{"formula": "a-InGaZnO (In:Ga:Zn = 3:2:1)", "case": "O atom (neighbours Zn at 1.92 Å (which has 5 O), In at 2.14 Å (5 O), In at 2.28 Å (6 O), In at 2.44 Å (5 O)), defect-free, quenched sample 4, 1 eV broadening, energy scale calibrated to ZnO's measured peak", "xc": "LAK with a full core hole on r2SCAN geometries", "remark": "such values missed their lab check; a learned potential made the glass", "onset of the O K-edge absorption (where the cross-section reaches 0.25 Mb) [eV]": 531.67, "centroid of the O K-edge absorption (over 528 to 548 eV) [eV]": 538.19, "peak energy of the O K-edge absorption (1st of 4 peaks) [eV]": 534.2, "peak energy of the O K-edge absorption (2nd of 4 peaks) [eV]": 536.4, "peak energy of the O K-edge absorption (3rd of 4 peaks) [eV]": 540.7, "peak energy of the O K-edge absorption (4th of 4 peaks) [eV]": 544.6}